Relaxed structures from a DFT study of the reaction O-H* + Pd(acac)2 → O-Pd(acac)* + Hacac (first ligand exchange) on α-cristobalite SiO2(101) with 4.9 single silanols per nm²

They can include metastable forms, forms that only their symmetry keeps from distorting, and reference structures, such as a clean host or a free molecule. Many lattices were held, and may come from another functional. Learned potentials proposed many of the starting structures, and made any amorphous part.

A slab (5 C, 22 H, 66 O, 1 Pd and 32 Si atoms), relaxed in r2SCAN+rVV10 with the first 40 atoms held:
126
Lattice="12.8567 0 0 -2.0524 12.6918 0 0 0 27.5" pbc="T T F"
H 7.08 2.814 6
H 3.353 5.987 6
H -0.375 9.16 6
H 8.755 12.333 6
H 1.73 0.184 6.474
H 10.859 3.357 6.474
H 7.132 6.53 6.474
H 3.405 9.703 6.474
O 5.86 1.102 7.332
O 2.133 4.275 7.332
O 11.262 7.448 7.332
O 7.535 10.621 7.332
Si 6.589 2.542 7.355
Si 2.862 5.715 7.355
Si -0.866 8.888 7.355
Si 8.264 12.061 7.355
Si 2.254 0.295 7.843
O 9.267 0.518 7.773
Si 11.383 3.467 7.843
O 5.539 3.691 7.773
Si 7.656 6.64 7.843
O 1.812 6.864 7.773
Si 3.929 9.813 7.843
O 10.941 10.037 7.773
O 0 2.816 7.898
O 9.129 5.989 7.898
O 5.402 9.162 7.898
O 1.675 12.335 7.898
Si 5.232 0.017 8.345
O 2.383 1.84 8.29
Si 1.505 3.19 8.345
O 11.512 5.013 8.29
Si 10.634 6.363 8.345
O 7.785 8.186 8.29
Si 6.907 9.536 8.345
O 4.058 11.358 8.29
O 7.806 2.577 8.414
O 4.078 5.75 8.414
O 0.351 8.923 8.414
O 9.481 12.096 8.414
Si 9.106 1.722 8.85
O 10.408 2.676 8.865
Si 5.376 4.888 8.853
O 6.679 5.847 8.866
Si 1.651 8.066 8.859
O 2.958 9.017 8.865
Si 10.78 11.238 8.855
O -0.776 12.195 8.864
O 5.283 0.688 9.802
O 1.535 3.827 9.827
O 10.663 7 9.826
O 6.883 10.172 9.836
O 5.173 4.282 10.337
O 8.923 1.156 10.356
O 1.462 7.499 10.362
O 10.572 10.673 10.356
O 1.731 11.681 11.107
Si 4.547 0.408 11.205
O 0.038 2.189 11.233
O 9.147 5.368 11.221
Si 0.859 3.587 11.266
Si 9.97 6.765 11.257
O 5.46 8.519 11.299
Si 6.242 9.935 11.297
O 3.521 1.618 11.501
O -0.138 4.818 11.589
O 8.971 7.991 11.582
O 5.23 11.141 11.689
Si 9.393 1.398 11.886
Si 5.62 4.487 11.88
Si 1.907 7.752 11.904
Si 11.072 10.887 11.886
O 7.107 3.907 12.139
O -0.311 10.296 12.107
O 10.849 0.779 12.176
O 5.72 6.057 12.232
O 3.366 7.119 12.19
O 5.712 0.47 12.336
O 9.505 2.965 12.257
O 2.031 9.316 12.254
O -1.691 12.457 12.262
Si 12.404 1.148 12.383
O 2.001 3.569 12.414
Si 8.642 4.327 12.363
O 11.111 6.751 12.405
Si 4.925 7.45 12.407
O 7.428 9.971 12.402
Si 1.236 10.734 12.36
Si 3.317 2.667 12.721
Si -0.392 5.925 12.743
Si 8.752 9.103 12.74
Si 4.985 12.356 12.723
O 8.325 0.625 12.833
O 4.584 3.677 12.824
O 0.838 6.968 12.847
O 10.021 10.097 12.842
O 1.562 11.561 13.691
O -0.199 1.844 13.84
O 8.864 5.03 13.823
O 5.195 8.049 13.893
H 3.269 0.89 14.08
O 3.013 1.835 14.084
H 6.125 8.186 14.124
H 0.712 1.77 14.167
H -0.407 4.251 14.228
H 9.77 4.982 14.162
O -0.698 5.17 14.16
H 8.697 7.434 14.232
O 8.409 8.352 14.151
O 4.651 11.79 14.251
H 5.348 11.333 14.744
Pd 2.931 10.686 14.885
O 1.463 9.52 15.423
H -0.318 7.902 15.631
C 1.675 8.479 16.131
O 4.304 9.89 16.054
H 0.686 6.578 16.274
C 0.45 7.64 16.357
H 6.047 7.948 16.624
C 2.888 8.091 16.711
C 4.097 8.785 16.664
H 2.878 7.163 17.27
H 0.061 7.825 17.363
C 5.301 8.236 17.37
H 5.058 7.369 17.981
H 5.748 9.013 17.995

A slab (5 C, 22 H, 66 O, 1 Pd and 32 Si atoms), relaxed in r2SCAN+rVV10 with the first 40 atoms held:
126
Lattice="12.8567 0 0 -2.0524 12.6918 0 0 0 27.5" pbc="T T F"
H 7.08 2.814 6
H 3.353 5.987 6
H -0.375 9.16 6
H 8.755 12.333 6
H 1.73 0.184 6.474
H 10.859 3.357 6.474
H 7.132 6.53 6.474
H 3.405 9.703 6.474
O 5.86 1.102 7.332
O 2.133 4.275 7.332
O 11.262 7.448 7.332
O 7.535 10.621 7.332
Si 6.589 2.542 7.355
Si 2.862 5.715 7.355
Si -0.866 8.888 7.355
Si 8.264 12.061 7.355
Si 2.254 0.295 7.843
O 9.267 0.518 7.773
Si 11.383 3.467 7.843
O 5.539 3.691 7.773
Si 7.656 6.64 7.843
O 1.812 6.864 7.773
Si 3.929 9.813 7.843
O 10.941 10.037 7.773
O 0 2.816 7.898
O 9.129 5.989 7.898
O 5.402 9.162 7.898
O 1.675 12.335 7.898
Si 5.232 0.017 8.345
O 2.383 1.84 8.29
Si 1.505 3.19 8.345
O 11.512 5.013 8.29
Si 10.634 6.363 8.345
O 7.785 8.186 8.29
Si 6.907 9.536 8.345
O 4.058 11.358 8.29
O 7.806 2.577 8.414
O 4.078 5.75 8.414
O 0.351 8.923 8.414
O 9.481 12.096 8.414
Si 9.106 1.722 8.849
O 10.409 2.676 8.865
Si 5.375 4.89 8.853
O 6.679 5.847 8.867
Si 1.646 8.066 8.851
O 2.959 9.01 8.868
Si 10.784 11.239 8.856
O -0.774 12.198 8.863
O 5.284 0.678 9.806
O 1.559 3.832 9.823
O 10.662 6.998 9.828
O 6.887 10.139 9.853
O 5.167 4.298 10.344
O 1.393 7.492 10.339
O 8.927 1.156 10.355
O 10.606 10.675 10.359
O 1.819 11.615 11.143
Si 4.588 0.366 11.222
O 0.09 2.15 11.196
O 9.169 5.352 11.226
Si 0.89 3.558 11.257
Si 9.992 6.75 11.27
Si 6.301 9.898 11.341
O 5.514 8.483 11.369
O 3.534 1.547 11.541
O -0.131 4.762 11.592
O 9.001 7.971 11.624
O 5.283 11.103 11.735
Si 9.429 1.39 11.876
Si 5.635 4.463 11.885
Si 1.907 7.682 11.861
Si -1.727 10.881 11.883
O 3.365 6.997 12.003
O 10.89 0.765 12.132
O 7.124 3.875 12.099
O -0.253 10.279 12.095
O 5.767 0.453 12.336
O 9.535 2.955 12.26
O 5.724 6.02 12.308
O 2.074 9.228 12.274
O -1.631 12.451 12.268
Si 12.443 1.131 12.357
O 2.032 3.536 12.406
Si 8.652 4.307 12.356
O 11.15 6.711 12.399
Si 4.881 7.396 12.388
O 7.496 9.939 12.427
Si 1.302 10.66 12.381
Si 3.338 2.63 12.731
Si -0.372 5.871 12.744
Si 5.039 12.343 12.735
O 8.379 0.612 12.837
O 4.612 3.628 12.825
O 0.879 6.894 12.844
Si 8.833 9.092 12.79
O 10.084 10.11 12.845
O 1.632 11.448 13.736
O -0.186 1.856 13.806
O 8.811 5.003 13.825
O 4.999 8.05 13.869
H 3.292 0.898 14.141
O 3.023 1.834 14.115
H 0.715 1.777 14.155
H -0.442 4.178 14.199
O -0.652 5.122 14.168
H 9.713 5.051 14.17
H 8.427 7.459 14.241
O 8.696 8.385 14.242
O 4.705 11.828 14.28
H 4.416 7.717 14.564
H 5.415 11.399 14.783
Pd 3.05 10.658 14.923
O 1.681 9.386 15.504
H 0.893 6.634 15.59
O 4.482 9.992 16.107
C 1.995 8.351 16.177
H -0.089 7.907 16.309
C 0.866 7.387 16.384
H 6.443 8.31 16.611
C 3.266 8.038 16.7
C 4.399 8.858 16.69
H 3.342 7.107 17.247
H 0.948 6.872 17.342
C 5.661 8.419 17.369
H 5.538 7.479 17.903
H 5.992 9.195 18.064

A slab (5 C, 22 H, 66 O, 1 Pd and 32 Si atoms), relaxed in r2SCAN+rVV10 with the first 40 atoms held:
126
Lattice="12.8567 0 0 -2.0524 12.6918 0 0 0 27.5" pbc="T T F"
H 7.08 2.814 6
H 3.353 5.987 6
H -0.375 9.16 6
H 8.755 12.333 6
H 1.73 0.184 6.474
H 10.859 3.357 6.474
H 7.132 6.53 6.474
H 3.405 9.703 6.474
O 5.86 1.102 7.332
O 2.133 4.275 7.332
O 11.262 7.448 7.332
O 7.535 10.621 7.332
Si 6.589 2.542 7.355
Si 2.862 5.715 7.355
Si -0.866 8.888 7.355
Si 8.264 12.061 7.355
Si 2.254 0.294 7.843
O 9.266 0.518 7.774
Si 11.383 3.467 7.843
O 5.539 3.691 7.774
Si 7.656 6.64 7.843
O 1.812 6.864 7.774
Si 3.929 9.813 7.843
O 10.942 10.037 7.774
O 0 2.816 7.898
O 9.129 5.989 7.898
O 5.402 9.162 7.898
O 1.675 12.335 7.898
Si 5.232 0.017 8.345
O 2.383 1.84 8.29
Si 1.505 3.19 8.345
O 11.512 5.013 8.29
Si 10.634 6.363 8.345
O 7.785 8.186 8.29
Si 6.907 9.536 8.345
O 4.058 11.358 8.29
O 7.806 2.577 8.414
O 4.078 5.75 8.414
O 0.351 8.923 8.414
O 9.48 12.096 8.414
Si 5.378 4.893 8.85
Si 9.098 1.716 8.854
O 10.408 2.666 8.869
O 6.682 5.846 8.869
Si 1.649 8.067 8.857
O 2.96 9.012 8.866
Si 10.783 11.241 8.858
O -0.773 12.198 8.866
O 5.262 0.702 9.797
O 1.572 3.808 9.837
O 10.652 6.976 9.841
O 6.937 10.159 9.831
O 8.845 1.134 10.342
O 5.168 4.326 10.35
O 1.426 7.518 10.361
O 10.617 10.699 10.374
O 1.92 11.554 11.131
Si 4.653 0.322 11.235
O 0.074 2.116 11.168
Si 0.888 3.512 11.262
O 9.249 5.296 11.299
Si 10.029 6.718 11.306
O 5.547 8.465 11.291
Si 6.318 9.894 11.294
O 3.54 1.442 11.625
O -0.104 4.727 11.62
O 9.025 7.927 11.675
O 5.284 11.078 11.653
Si 9.377 1.295 11.862
Si 5.674 4.483 11.878
Si 1.951 7.681 11.887
Si -1.714 10.889 11.899
O 10.857 0.662 11.968
O 3.426 7.034 12.02
O 7.143 3.856 12.07
O -0.221 10.329 12.097
O 5.847 0.457 12.305
Si 12.36 1.113 12.312
O 9.517 2.853 12.272
O 5.766 6.025 12.346
O -1.668 12.452 12.346
O 2.031 3.435 12.421
Si 8.679 4.232 12.388
O 11.213 6.711 12.41
Si 4.952 7.42 12.383
O 2.09 9.218 12.353
O 7.509 9.926 12.386
Si 1.344 10.662 12.386
Si 3.393 2.618 12.7
O 4.63 3.639 12.801
Si -0.322 5.85 12.77
Si 8.837 9.094 12.788
Si 5.041 12.231 12.773
O 8.405 0.485 12.871
O 0.939 6.857 12.851
O 10.128 10.064 12.855
O 12.433 1.93 13.725
O 1.721 11.469 13.719
O 8.778 4.853 13.884
O 5.166 8.023 13.88
H -0.52 4.128 14.148
H 4.893 8.933 14.053
O 3.261 1.824 14.168
O -0.588 5.094 14.188
H 9.648 5.128 14.196
O 4.66 11.54 14.193
O 8.667 8.478 14.282
H 3.689 11.5 14.301
H 0.214 1.626 14.397
H 7.839 8.016 14.454
Pd 0.407 12.584 14.718
H 3.111 2.378 14.944
O -0.33 10.869 15.278
H 10.291 9.122 15.722
O 1.2 1.016 15.765
C -1.29 10.77 16.106
H -0.912 8.673 16.162
C 11.133 9.366 16.38
C 0.302 0.496 16.542
H 11.687 2.023 16.476
C 10.89 11.834 16.734
C 12.293 1.508 17.228
H 10.798 9.253 17.412
H 10.094 11.559 17.414
H 0.061 2.261 17.714
H 11.631 1.047 17.958

A slab (5 C, 22 H, 66 O, 1 Pd and 32 Si atoms), relaxed in r2SCAN+rVV10 with the first 40 atoms held:
126
Lattice="12.8567 0 0 -2.0524 12.6918 0 0 0 27.5" pbc="T T F"
H 7.08 2.814 6
H 3.353 5.987 6
H -0.375 9.16 6
H 8.755 12.333 6
H 1.73 0.184 6.474
H 10.859 3.357 6.474
H 7.132 6.53 6.474
H 3.405 9.703 6.474
O 5.86 1.102 7.332
O 2.133 4.275 7.332
O 11.262 7.448 7.332
O 7.535 10.621 7.332
Si 6.589 2.542 7.355
Si 2.862 5.715 7.355
Si -0.866 8.888 7.355
Si 8.264 12.061 7.355
Si 2.254 0.295 7.843
O 9.267 0.518 7.773
Si 11.383 3.467 7.843
O 5.539 3.691 7.773
Si 7.656 6.64 7.843
O 1.812 6.864 7.773
Si 3.929 9.813 7.843
O 10.941 10.037 7.773
O 0 2.816 7.898
O 9.129 5.989 7.898
O 5.402 9.162 7.898
O 1.675 12.335 7.898
Si 5.232 0.017 8.345
O 2.383 1.84 8.29
Si 1.505 3.19 8.345
O 11.512 5.013 8.29
Si 10.634 6.363 8.345
O 7.785 8.186 8.29
Si 6.907 9.536 8.345
O 4.058 11.358 8.29
O 7.806 2.577 8.414
O 4.078 5.75 8.414
O 0.351 8.923 8.414
O 9.481 12.096 8.414
Si 10.772 11.236 8.85
Si 9.109 1.72 8.851
O 10.408 2.679 8.866
Si 5.379 4.894 8.855
O 6.682 5.848 8.866
Si 1.65 8.068 8.86
O 2.958 9.017 8.865
O -0.774 12.186 8.868
O 1.531 3.84 9.817
O 10.665 7.004 9.824
O 6.966 10.17 9.82
O 5.24 0.61 9.852
O 10.489 10.659 10.328
O 8.936 1.151 10.354
O 5.197 4.335 10.364
O 1.456 7.531 10.375
O 0.121 2.127 11.222
O 9.19 5.335 11.219
O 5.467 8.516 11.214
Si 6.273 9.924 11.245
Si 4.607 0.368 11.323
Si 0.868 3.564 11.256
Si 9.985 6.748 11.256
O 1.756 11.657 11.341
O 5.269 11.151 11.536
O -0.179 4.748 11.594
O 8.959 7.946 11.594
O 3.622 1.608 11.662
Si 11.037 10.825 11.842
Si 9.42 1.369 11.884
Si 5.658 4.55 11.903
Si 1.906 7.719 11.923
O -0.36 10.161 11.922
O 10.892 0.768 12.144
O 7.13 3.943 12.174
O 3.391 7.121 12.151
O -1.669 12.383 12.243
O 9.516 2.936 12.267
O 5.765 6.117 12.292
O 5.79 0.377 12.438
Si 12.455 1.093 12.367
O 2.034 3.611 12.372
Si 8.685 4.312 12.375
O 11.137 6.747 12.393
Si 4.937 7.501 12.368
O 1.995 9.259 12.401
O 7.412 9.93 12.394
Si 1.107 10.632 12.438
Si -0.4 5.875 12.738
Si 8.734 9.065 12.745
Si 5.09 12.228 12.734
O 8.366 0.591 12.83
Si 3.346 2.753 12.774
O 0.873 6.865 12.838
O 10.007 10.054 12.835
O 4.616 3.761 12.858
O -0.14 1.781 13.824
O 8.932 5.01 13.834
O 5.167 8.233 13.817
O 1.004 11.278 13.893
H 0.777 1.733 14.14
H 9.854 4.989 14.136
H 6.08 8.206 14.143
H 5.008 10.46 14.091
O 4.998 11.427 14.146
O 2.959 2.107 14.21
O -0.755 5.141 14.154
O 8.382 8.326 14.159
H -0.402 4.251 14.279
H 8.704 7.422 14.263
H 3.507 1.371 14.547
H 6.225 2.417 14.778
Pd 2.347 11.057 15.299
O 4.718 0.314 15.351
C 5.876 2.287 15.808
H 4.931 2.829 15.89
C 5.662 0.825 16.063
H 6.611 2.709 16.491
O 3.6 10.62 16.734
C 6.464 0.152 16.977
C 4.384 11.471 17.261
H 7.21 0.741 17.494
H 6.171 10.413 17.663
C 5.37 10.897 18.233
H 4.891 10.13 18.842
H 5.811 11.663 18.868
